Computed values

Crystal & Space group & Case & Functional & Result \\
\hline
cubic HfRuRhGa & F$\bar{4}$3m, No. 216 & - & DFT-LDA & lowest optical-branch frequency at the BZ center (negative for an imaginary mode) 176.1 1/cm \\
trigonal Fe$_{2}$In$_{3}$ & P$\bar{3}$m1, No. 164 & - & HSE06 hybrid DFT & lowest optical-branch frequency at the BZ center (negative for an imaginary mode) 60.16 1/cm \\
monoclinic CdZn$_{3}$Hg$_{2}$S$_{5}$Se & Cm, No. 8 & on the lattice of MgZn3Hg2S5Se & HSE06 hybrid DFT & lowest optical-branch frequency at the BZ center (negative for an imaginary mode) 20.58 1/cm \\
tetragonal TiPd$_{5}$P & P4/mmm, No. 123 & - & HSE06 hybrid DFT & lowest optical-branch frequency at the BZ center (negative for an imaginary mode) 95.31 1/cm \\
hexagonal Ti$_{2}$In & P6$_{3}$/mmc, No. 194 & - & HISS & lowest optical-branch frequency at the BZ center (negative for an imaginary mode) 76.87 1/cm \\
cubic KAg$_{3}$ZrSe$_{4}$ & P$\bar{4}$3m, No. 215 & +1.6% uniaxial strain along [110] & PET-OMat-S (machine-learned potential) & lowest optical-branch frequency at the BZ center (negative for an imaginary mode) 38.46 1/cm \\
rhombohedral KCoSe$_{2}$ & R3m, No. 160 & - & PET-OMat-S (machine-learned potential) & lowest optical-branch frequency at the BZ center (negative for an imaginary mode) 92.13 1/cm \\
rhombohedral Cd$_{7}$S$_{2}$Se$_{3}$Te$_{2}$ & R3m, No. 160 & - & r2SCAN meta-GGA & lowest optical-branch frequency at the BZ center (negative for an imaginary mode) 17.73 1/cm \\
tetragonal aluminium arsenide & P4$_{2}$/mnm, No. 136 & - & HSE06 hybrid DFT & lowest optical-branch frequency at the BZ center (negative for an imaginary mode) 34.47 1/cm \\
Cd5Hg2S6Se & Imm2 & -1% uniaxial strain along [100] & PET-OMat-S (machine-learned potential) & lowest optical-branch frequency at the BZ center (negative for an imaginary mode) 22.45 1/cm \\
tetragonal MgZnTe$_{2}$ & P$\bar{4}$m2, No. 115 & -1.2% uniaxial strain along [001] & GGA-PBEsol & lowest optical-branch frequency at the BZ center (negative for an imaginary mode) 53.78 1/cm; lattice thermal conductivity (κ$_{xx}$ + κ$_{yy}$ + κ$_{zz}$)/3 at 300 K 9.236 W/mK; 300 K lattice thermal conductivity (LTC) transverse to the c axis 9.987 W/mK; lattice thermal conductivity κ$_{L}$ along c at 300 K 7.735 W/mK; mean κ$_{lat}$ of the monoisotopic crystal at T = 300 K 9.538 W/mK \\
L12 Pt3Ni & Pm-3m & +2.25% shear strain between [110] and [001] & r2SCAN meta-GGA & lowest optical-branch frequency at the BZ center (negative for an imaginary mode) 111.6 1/cm \\